Computed values

antimony(III) oxide (Fd-3m, #227); DFT-LDA; heat of formation -1.53 eV atom⁻¹ [measured: formation enthalpy -1440 kJ/mol for Sb4O6 (cubic, single crystal, 298 K)]